Calculated properties

amorphous HfO₂ with 6.7×10¹⁴ OH/cm², reaction SiCl4 → SiCl3* + Cl*, 1.19 nm² surface unit cell
functional: ωB97M-V//r2SCAN+rVV10
remark: not checked against measurements; one patch of a glass that a learned potential made
reaction energy (from the separated reactants to the adsorbed products): -1.24 eV

amorphous SiO₂ with 4.1×10¹⁴ OH/cm², reaction Co(CO)3(NO) → Co(CO)2(NO)* + CO, 1.45 nm² surface unit cell
functional: r2SCAN+rVV10
remark: not checked against measurements; one patch of a glass that a learned potential made; the slab has a lower form
reaction energy (from the separated reactants to the adsorbed products): 0.78 eV
reaction energy (from the separated reactants to the separated products): 0.90 eV
desorption energy of the gaseous product: 0.12 eV

bare TiN(100) surface, reaction C2H3O2* + H2 → AcOH + H* at a full inhibitor layer of acetic acid (bound by AcOH → C2H3O2* + ½ H2; 5.6 per nm²), 1.78 nm² surface unit cell
functional: r2SCAN+rVV10
remark: this method missed its lab check on layers' densities and losses
reaction energy (from the separated reactants to the adsorbed products): 1.04 eV
reaction energy (from the separated reactants to the separated products): 2.88 eV
desorption energy of the gaseous product: 1.84 eV

(2×2)-O/Ru(0001) with 1/4 ML of O at hcp sites, reaction Hf(NMe2)4 → C8H23HfN4* + H* (by C-H scission, on the surface's metal atoms; Hf(NMe2)4 = tetrakis(dimethylamido)hafnium) at a full inhibitor layer of aniline (bound by aniline → C6H6N* + ½ H2; 4.0 per nm²), 1.76 nm² surface unit cell
functional: r2SCAN+rVV10
remark: not checked against measurements; a product has no bond to the surface, and might desorb
reaction energy (from the separated reactants to the adsorbed products): 0.18 eV

Mo(110) (clean surface), reaction MoOF4 → MoF4* + O* at a full inhibitor layer of acetic acid (bound by AcOH → C2H3O* + O* + ½ H2; 3.9 per nm²), 1.54 nm² surface unit cell
functional: r2SCAN+rVV10
remark: not checked against measurements
reaction energy (from the separated reactants to the adsorbed products): -1.82 eV

amorphous TiO2 with 4.1 OH per nm², carrying the product of Mo(C6H6)2 → Mo(C6H6)* + C6H6, reaction Mo(C6H6)* + H2 → Mo(H2)* + C6H6 (with the co-reactant's H-H bond parted), 1.46 nm² cell
functional: rev-vdW-DF2//r2SCAN+rVV10
remark: not checked against measurements; one patch of a glass that a learned potential made; the precursor's own reaction is doubtful
reaction energy (from the separated reactants to the separated products): 1.33 eV

W(110) (clean surface), reaction Ru(EtCp)2 → C14H17Ru* + H* (by C-H scission; Ru(EtCp)2 = bis(ethylcyclopentadienyl)ruthenium) at a full inhibitor layer of butanethiol (bound by BuSH → C4H9S* + ½ H2; 6.1 per nm²), less one molecule per cell,, 1.48 nm² surface unit cell
functional: optB88-vdW//r2SCAN+rVV10
remark: not checked against measurements; the reference layer relaxed to a lower form
reaction energy (from the separated reactants to the adsorbed products): 0.33 eV

Cu(110) (clean surface), reaction MoCl5 → MoCl5* (between the inhibitors) at a full inhibitor layer of aniline (bound by aniline → C6H6N* + ½ H2; 3.7 per nm²), 1.08 nm² surface unit cell
functional: optB88-vdW//r2SCAN+rVV10
remark: not checked against measurements
reaction energy (from the separated reactants to the adsorbed products): -1.20 eV

bare Rh(111), reaction Hf(NMe2)4 → Hf(NMe2)3* + NMe2* (Hf(NMe2)4 = tetrakis(dimethylamido)hafnium), 0.99 nm² cell
functional: rev-vdW-DF2//r2SCAN+rVV10
remark: not checked against measurements; its electronic state is in doubt; r2SCAN+rVV10's magnetism here may be an artefact
reaction energy (from the separated reactants to the adsorbed products): -2.60 eV

β-phase Si₃N₄ (0001) facet with areal densities [Si-H] = 6.0 nm⁻² and [NH] = 6.0 nm⁻², reaction N-H* + Ru(tmm)(CO)3 → N-Ru(CO)3(tmm·H)* (Ru(tmm)(CO)3 = tricarbonyl(trimethylenemethane)ruthenium), 1.50 nm² surface unit cell
functional: HSE06-D3(BJ)//r2SCAN+rVV10
remark: not checked against measurements
reaction energy (from the separated reactants to the adsorbed products, with the surface annealed): 0.08 eV

amorphous MoO₃ with 4.1 OH/nm² (model of the native oxide on Mo), reaction O-H* + Ru(EtCp)2 → O-Ru(EtCp)* + EtCpH (Ru(EtCp)2 = bis(ethylcyclopentadienyl)ruthenium) at a full inhibitor layer of ethanol (bound by EtOH + OH* → C2H5O* + H2O; 3.4 per nm²), less one molecule per cell,, 1.46 nm² surface unit cell
functional: optB88-vdW//r2SCAN+rVV10
remark: not checked against measurements; one patch of a glass that a learned potential made
reaction energy (from the separated reactants to the adsorbed products): -1.27 eV